DFT results

At the WC level, BaSr2Si6N2O12 in P-3, trigonal (remark: doubtful: it includes the strain energy of another functional's geometry) shows an enthalpy of mixing ΔH_mix from the P-3 end members Ba3Si6N2O12 and Sr3Si6N2O12 of 1.388 meV/atom.